Calculations on ordered Mg₀.₂₅Hg₀.₂₅Zn₀.₅Te₀.₂₅Se₀.₇₅ (#9) with PET-OMAD-S+D3(BJ) (machine-learned potential) yield a formation enthalpy of -0.54 eV per atom.